Calculations on an O atom (bonded to 3 Ga; 2.61 Å from the defect) at interstitial H (charge -1; as H on metal; nearest metals Ga at 1.5 Å, Ga at 2.7 Å, Ga at 2.8 Å, Ga at 2.9 Å and Ga at 3.1 Å) in amorphous In-Ga mixed oxide with a molar In-to-Ga ratio of 1:5 with r²SCAN (remark: not checked against measurements; a learned potential made the glass; usually not the lowest form at this charge; without the cell's charged background, about 0.2 eV higher per unit of positive charge; with the core hole its sign may differ) yield an O 1s binding energy shift in the initial-state approximation, relative to the O mean in the pristine film of 0.13 eV and a change in the atom's initial-state O 1s binding energy on introducing the defect of -0.33 eV.

Calculations on the protonolysis reaction WF6 + CH3C(O)OH → W(CH3C(O)O)F5 + HF in the gas phase with PW6B95-D3(BJ)//ωB97X-D3(BJ) (ωB97X-V for some structures) (remark: the same calculation in ωB97M-V missed its lab check on activation energies) yield an enthalpy barrier at 298 K with respect to the free reactants on the singlet potential energy surface of 44.1 kJ mol⁻¹.

Calculations on the gas-phase protolysis Ir(acac)(cod) + (CH3)3CNH2 → Ir((CH3)3CNH)(cod) + Hacac (Hacac: acetylacetone (enol), acac: acetylacetonate, cod: 1,5-cyclooctadiene) with collision-limit rate theory on r2SCAN-D4//ωB97X-D3(BJ) (remark: the same calculation in ωB97M-V missed its lab check on rates; no saddle was found, and the real rate may be far lower) yield an upper bound on log10(k_∞/cm³ molecule⁻¹ s⁻¹) at 100 °C of -29.2, an upper bound on log10(k_∞/cm³ molecule⁻¹ s⁻¹) at 200 °C of -24.9, an upper bound on log10(k_∞/cm³ molecule⁻¹ s⁻¹) at 300 °C of -22.1 and an upper bound on log10(k_∞/cm³ molecule⁻¹ s⁻¹) at 400 °C of -20.1.

With DD-PBE0 on HSE06 geometries, we obtain for Be on Si's site next to Sc on Si's site in 4H-SiC in P63mc (4H polytype, charge 0, spin 1/2, on the quasi-cubic site of Si and the quasi-cubic site of Si, about C1 symmetry, nucleus: Si with 4 C at 1.85 to 1.90 Å, 4.01 Å from the atom with the most spin, mean of 2 alike) an atomic spin population (Voronoi partitioning) of 0.007 electrons.

Calculations on the gas-phase dissociation PdH(hfac) → Pd(hfac) + H (hfac: hexafluoroacetylacetonato) with ωB97M-V//ωB97X-D3(BJ) (remark: not checked against measurements) yield a dissociation energy at 0 K of 2.07 eV.

Calculations on the band of the Ir-F stretch of F bonded to Ir (one mode per cell) at the reacting site before the step F* + SiF3* → SiF4 (earlier: SiF4 dissociates at its bond to F) on clean Ir(111) surface (1.0 nm² supercell) with rev-vdW-DF2 yield a mean bond length ⟨r⟩ of the stretching bonds of 1.967 Å.

With collision-limit rate theory on CCSD(T)//ωB97X-D3(BJ), we obtain for the gas-phase protolysis Hf(NH2)2Cl2 + NH3 → Hf(NH2)3Cl + HCl (remark: the same calculation in ωB97M-V missed its lab check on rates; no saddle was found, and the real rate may be far lower) an upper bound on log10(k_∞/cm³ molecule⁻¹ s⁻¹) at 100 °C of -22.4, an upper bound on log10(k_∞/cm³ molecule⁻¹ s⁻¹) at 200 °C of -19.6, an upper bound on log10(k_∞/cm³ molecule⁻¹ s⁻¹) at 300 °C of -17.8 and an upper bound on log10(k_∞/cm³ molecule⁻¹ s⁻¹) at 400 °C of -16.4.

With LC-ωPBE-D3(BJ)/SMD//B3LYP-D4, we obtain for the cleavage of the Zr–O bond by H3PO4 in water for the Zr(OH)3-OZr(OH)3 cluster model of ZrO2 (pathway with the entering group first bound to the metal, at 1 M etchant with 6 more explicit waters) (remark: this method missed its lab check; the change with temperature is unreliable; the metal has fewer neighbors than in many solids, so may react far more easily than its film; the metal may hold too few waters; ωB97M-V's barriers on metals are below measured ones; forms with a further bridge, which can be much lower, were left out) a decadic logarithm of the Eyring–Polanyi rate per bond in s⁻¹ at 80 °C with etchant at 1 mol dm⁻³ of 4.6 and a decadic logarithm of the Eyring–Polanyi rate per bond in s⁻¹ at 160 °C with etchant at 1 mol dm⁻³ of 6.3.

Calculations on interstitial C in zinc-blende ZnS in F-43m with HSE06 yield a shortest C–S separation, defect charge +3 of 1.74 Å, a shortest C–S separation, defect charge +2 of 1.70 Å, a shortest C–S separation, defect charge +1 of 1.59 Å, a shortest C–S separation, defect charge 0 of 1.65 Å, a shortest C–S separation, defect charge -1 of 1.71 Å and a shortest C–S separation, defect charge -2 of 1.77 Å.

Calculations on a single Pt adatom on Au(111) under 1.5% of biaxial tension with PBEsol (remark: the same calculation in r2SCAN+rVV10 missed its lab check on metal adatoms) yield an adatom adsorption energy E_ads (gas-phase atom as zero, negative if bound) of -4.531 eV.

Calculations on interstitial Ge in amorphous Si2N2O (charge state 0, averaged over cells) with DD-PBE0 on r2SCAN geometries (remark: not checked against measurements; a learned potential made the glass; a lower path may be missing; the guest binds to a flaw of the glass in some cells) yield an effective migration barrier over 10 Å, measured from the lowest site of 3.54 eV.

With r²SCAN, we obtain for migration of the La(Sc)–Vac(Sc) pair in cubic Sc2O3 (path: the lowest for long-range travel, charge -3) (remark: a rival form or path lies close; not checked against measurements) a migration volume (positive if pressure raises the barrier) of -3.9 Å3, a minimum ∂E_m/∂ε_biax over orientations, (001) plane, tensile strain positive of 9 meV/%, a strain derivative of the migration barrier for biaxial strain in the (001) plane (tensile positive), maximum over orientations of 104 meV/%, a min. dE_m/dε over orientations (uniaxial stress ∥ [110], tensile ε > 0) of -55 meV/% and a largest (most positive) strain coefficient of the migration energy among orientations, under uniaxial tension along [110] of 68 meV/%.

With HSE06, we obtain for a B atom occupying a Ga lattice site paired with a Li atom occupying a Ga lattice site in wurtzite GaN (charge -1, spin 1/2, about C1 symmetry, nucleus: Ga with 4 N at 1.94 to 2.00 Å, 3.27 Å from the atom with the most spin) an atomic spin population (Voronoi partitioning) of -0.002 electrons, a site-projected net spin of s character (PAW sphere) of -0.001 electrons and an atomic p spin population ρ_p (PAW sphere) of -0.001 electrons.

With RPBE//r2SCAN+rVV10, we obtain for the reaction Zr(NH2)2* + F* + NH3(g) → Zr(NH2)3* + HF(g) at the added Zr atom (originally bonded to 6 F) on β-ZrF4(100) with one additional formula unit of ZrF4 (surface unit cell of 1.54 nm²) (remark: not checked against measurements; a state may be metastable) an energy of reaction for ligand uptake of 0.95 eV.

With r2SCAN+rVV10, we obtain for an O atom (in CO; bonded to C) of reacted W(CO)6 (split into C5O5W (on Pd) and CO (on Pd)) on clean Pd(111) surface (surface concentration Γ = 0.95 nm⁻²) (remark: other products may be lower) a r(O-C) of 1.17 Å and a height z (z = 0 at the top heavy atom of the adsorbate-free surface) of 2.6 Å.

Calculations on Fe-doped 2H-MoSe2 (P63/mmc) with 4.17% of Mo sites substituted (6.7×10²⁰ cm⁻³) (bulk layered crystal, periodic array of neutral dopants, at the undoped r2SCAN+rVV10 lattice, lowest competing form, site symmetry -6m2) with r2SCAN+rVV10 (remark: not checked against measurements) yield an energy relative to the preferred form with site symmetry mm2 of 0.08 eV, a mean NN distance d_NN of Fe of 2.424 Å, a Fe displacement from the substitutional site of 0.00 Å and a spin magnetic moment per dopant atom of 2 Bohr magnetons.

With one-shot HSE06 on r2SCAN+rVV10 orbitals and geometries, we obtain for a vacuum-separated ZrO2 (-101) slab containing 8 cation layers and constructed from the monoclinic structure (space group P21/c) (double-sided NH3 adsorption, 3 per side per 35 Å² cell) (remark: not checked against measurements; sensitive to the arrangement of H) a change in ionization potential relative to the bare film (from the bulk VBM, averaged over both surfaces) of -2.33 eV.

Calculations on an O atom (bonded to 3 In and 1 Zn; 3.45 Å from the defect) at an O vacancy holding one H (charge +1; as H on metal; the missing O was bonded to 1 In, 1 Ga and 1 Zn; nearest metals Zn at 1.8 Å, In at 2.0 Å, Ga at 2.5 Å, Ga at 3.3 Å and In at 3.7 Å) in amorphous InGaZnO4 (cooled at 3 K/ps) with r²SCAN (remark: such values missed their lab check; a learned potential made the glass) yield a ¹⁷O NMR quadrupolar coupling parameter C_Q of 2.24 MHz and a η (EFG) of 0.81.

Calculations on the cleavage of the Zr–O bond by H3PO4 in water for the Zr(OH)F2-OZr(OH)3 cluster model of ZrO2 (pathway with the entering group first bound to the metal, at 1 M etchant with 3 more explicit waters) with ωB97M-V/SMD//B3LYP-D4 (remark: this method missed its lab check; includes the metal's uptake of water; the metal may hold too few waters; forms with a further bridge, which can be much lower, were left out) yield an electronic energy change on forming the reactant complex from the isolated reactants of -176.5 kJ mol⁻¹, an E_el(TS1, Zr-O formation) − E_el(separated reactants) of -172.1 kJ mol⁻¹, a ΔE_elec(separated reactants → IM1, bond unbroken, new metal-bound group other than H2O) of -226.9 kJ mol⁻¹, a ΔE(TS2, H transfer) relative to separated reactants of -201.6 kJ mol⁻¹, an electronic energy, with respect to the isolated reactants, of the second intermediate with the bond unbroken and a new group other than H2O bound to the metal centre of -221.9 kJ mol⁻¹ and an E_el(TS3, Zr–O forming) − E_el(separated reactants) of -191.0 kJ mol⁻¹.

With HSE06, we obtain for a Mn atom occupying a Si lattice site in Si2N2O in Cmc2_1 (charge -1, spin 2, about C1 symmetry, nucleus: Mn with 1 O at 1.81 Å and 3 N at 1.87 to 1.96 Å, part of the defect and with the most spin) (remark: not checked against measurements) a ⁵⁵Mn NQCC (eQV_zz/h) of -33.0 MHz and a quadrupole asymmetry parameter of 0.83.

With HSE06, we obtain for N on O's site next to a vacancy of Zn in wurtzite ZnO in P63mc (net spin 1 μB at charge 0 and 2 μB at charge -1, in a metastable form at charge 0) (remark: one charge is never the lowest (negative U); may be a broken-symmetry spin state; from an extrapolated curve; such barriers missed their lab check, and real ones can be far lower) a hole capture barrier E_b (classical, CCD, initial charge state q = -1) of 0.03 eV.

Calculations on Si–Si backbond rupture by NH2O⁻ in an aqueous medium at a Si(100) site modeled as SiH(OH)-Si on an edge of a Si10 cage with H termination (3 extra explicit H2O, [etchant] = 1 M, associative pathway) with ωB97M-V/SMD//B3LYP-D4 (remark: this method missed its lab check) yield an electronic energy change on forming the reactant complex from the isolated reactants of -93.1 kJ mol⁻¹, an electronic energy ΔE of transition state 1 (hydrogen transfer and Si–O bond formation) referenced to the free reactants of -46.3 kJ mol⁻¹, an E_el(INT1, adduct) − E_el(separated reactants) of -88.2 kJ mol⁻¹, an electronic energy of transition state 2, where the silicon–silicon bond breaks, relative to infinitely separated reactants of -79.0 kJ mol⁻¹, an electronic energy ΔE of intermediate 2 (after bond scission, with a new group bound to the centre) referenced to the free reactants of -85.3 kJ mol⁻¹ and a third-step (H transfer) transition-state electronic energy relative to the reactants at infinite separation of -57.0 kJ mol⁻¹.

With rev-vdW-DF2 on r2SCAN+rVV10 geometries, we obtain for the reaction S-S + HBr → S-Br + H-S of one molecule with one S-S bond in non-crystalline GeS2 (one 2.06 Å bond taken as representative, with the attacked S bonded to 1 S and 1 Ge and the leaving S bonded to 1 S and 1 Ge at an angle of 102° to the bond) (remark: not checked against measurements; a learned potential made the glass) a reactant complex energy with respect to the isolated molecule and the empty glass of -0.52 eV.

Calculations on the Si–N bond-breaking reaction of SiH(OH)2-NHSiH3 (a cluster representing silicon nitride) with HF and H3PO4 in water (3 extra explicit H2O, [preassociated etchant] = 1 M, associative mechanism) with LC-ωPBE-D3(BJ)/SMD//B3LYP-D4 (remark: this method missed its lab check; ωB97M-V's Si-N barriers are far below those from measured etch rates) yield a Gibbs free energy barrier at 25 °C (largest rise from the reactants or any preceding minimum) of 38.4 kJ mol⁻¹ and a log10 of the Eyring rate constant per bond (s⁻¹) at 25 °C and 1 M preassociated etchant of 6.1.

Calculations on Sb-substituted diamond (Fd-3m, Sb/(Sb+C) = 3.12%, Sb content 5.5×10²¹ cm⁻³) (periodically repeated neutral dopants, lattice constants fixed at the undoped r2SCAN values, no SOC) with TASK on r2SCAN geometries (remark: not checked against measurements; the Fermi level is uncertain) yield an E_F − E_C of 0.580 eV.

Calculations on oxygen vacancy near the GeO2/Ge(001) interface (2.1 Å into the amorphous GeO2 from interface 1, total charge 0, reaction: Ge-Ge + H2O → Ge-OH + H-Ge) with r²SCAN (remark: one path at one site in one model; r2SCAN's zero-point terms may not suit the hybrids; not checked against measurements) yield an apparent activation energy relative to the separated neutral site and gas-phase H2O of 1.53 eV.

With ωB97X-D3(BJ), we obtain for the TS for the homogeneous vapor-phase exchange of ligands that converts SiCl2(CH3)2 and Al(CH3)3 into SiCl(CH3)3 and Al(CH3)2Cl (reaction path with 2S+1 = 1) an Al-Cl distance (forming bond) of 2.23 Å and a Mayer bond order (MBO) of the Al–Cl bond being formed of 0.70.

Calculations on a surface N atom (bonded to 2 H and Si, and to Ni of the adsorbate; 0.1 Å below the adsorbate-free surface's top heavy atom; one of 2 alike) beside the adsorbed product of the step N-H* + NiCp2 → N-Ni(C5H5)* + CpH on (0001) face of beta-Si3N4 bearing 6.0 NH2 and 6.0 NH species per square nanometre (surface concentration Γ = 0.67 nm⁻²) with r2SCAN on r2SCAN+rVV10 geometries (remark: the product may have lower forms) yield a ground-state QTAIM charge of N of -1.52 e and a q_Bader(N) with the core hole (hole charge included) of -1.42 e.

With LAK on r2SCAN geometries, we obtain for an In atom (bonded to 5 O; to 6 O without the defect; 3.51 Å from the defect) at interstitial H (charge -1; as a hydroxyl; nearest metals In at 2.5 Å, In at 2.6 Å, In at 2.7 Å, Ga at 2.8 Å and Ga at 3.1 Å) in amorphous In-Ga oxide (In:Ga = 2:1) (remark: such values missed their lab check, which had only other elements; a learned potential made the glass; metals trap two of the electrons, and in HSE06 such forms are almost never as stable as charge +1; includes a lasting rearrangement of the glass) a quadrupole coupling constant C_Q of ¹¹⁵In of 170 MHz.

Calculations on the removal of one surface atom as NO(g) on O/ZrN(100) with 19.1 O atoms nm⁻² adsorbed on the originally clean surface (surface unit cell of 0.84 nm²) with rev-vdW-DF2//r2SCAN+rVV10 (remark: not checked against measurements; a rebuilt layer, which a real surface needn't reach; an upper bound; the slab may be too thin) yield a minimum removal energy over the sites sampled, any ligands coming from the surface of 3.51 eV.

With r²SCAN, we obtain for TaAl3 in I4/mmm (D0₂₂, shear (001)/[010], all other stress components relaxed) a deformation energy (21% strain in shear) of 211.4 meV per atom.

With rev-vdW-DF2, we obtain for CHCHCHC* dissociating to CHCHC* + CH* on Al/Cu-terminated θ-CuAl2 (101) (remark: not checked against measurements) a reaction energy for separately adsorbed reactants and products of 0.32 eV.